{"compound": "BrF3PdRb2", "space_group": "Amm2", "method": "PET-MAD-S 1.6+D3(BJ) (machine-learned potential)", "K_0 [GPa]": 28}
{"compound": "As4Ir4SeTe3", "space_group": "R3", "method": "GGA-PBEsol", "K_0 [GPa]": 161}